Simulation summary

crystal & system & method & remark & shortest Ru–H bond [Å] & longest Ru-H bond distance [Å] & min. Ru-Ru bond distance [Å] & max. Ru-Ru bond distance [Å] \\
\hline
Ru(0001) slab with H adatoms in threefold fcc sites at full monolayer coverage & surface Ru atom (bonded to 2 H and 9 Ru; level with the adsorbate-free surface's top heavy atom) beside reacted Sn(NMe2)4 (split into C6H18N3Sn (on Ru) and C2H7N (with H from the slab, with no bond to the surface)), coverage 0.99 per nm² & r2SCAN+rVV10 & other products may be lower & 1.85 & 1.86 & 2.59 & 2.73 \\